DFT results

VNi4Pt3 (I4/mmm) by r2SCAN meta-GGA → worst-axis resistivity scaling figure of merit ρ_0 × λ 14.5 ×10⁻¹⁶ Ω m², transport spin polarization P_t -3 %
ScZrFeNi (P4mm, #99) by r2SCAN meta-GGA → worst-axis resistivity scaling figure of merit ρ_0 × λ 14.2 ×10⁻¹⁶ Ω m², transport spin polarization P_t 37 %
ScRh2Sb2 (Pmmn, #59) by r2SCAN meta-GGA → worst-axis resistivity scaling figure of merit ρ_0 × λ 47.7 ×10⁻¹⁶ Ω m²
Ca3Rh9Sn3Si2 (P-62m, #189) by r2SCAN meta-GGA → worst-axis resistivity scaling figure of merit ρ_0 × λ 58.9 ×10⁻¹⁶ Ω m²
SrPtBi2 (Cmcm, #63) by r²SCAN+rVV10 → worst-axis resistivity scaling figure of merit ρ_0 × λ 48.9 ×10⁻¹⁶ Ω m²
Sc4Cr2In3C3 (C2/c, #15) by r2SCAN meta-GGA → worst-axis resistivity scaling figure of merit ρ_0 × λ 162 ×10⁻¹⁶ Ω m²
Y2MgNi (P4/mmm, #123) by r2SCAN meta-GGA → worst-axis resistivity scaling figure of merit ρ_0 × λ 18.9 ×10⁻¹⁶ Ω m²
Pu4Cl5F4 (I4/m, #87) by r²SCAN+U → worst-axis resistivity scaling figure of merit ρ_0 × λ 178 ×10⁻¹⁶ Ω m², transport spin polarization P_t 100 %